compound, space group, functional, net magnetization [μ_B/atom]
VMoCr2, "Fm-3m, cubic", r²SCAN, 0.17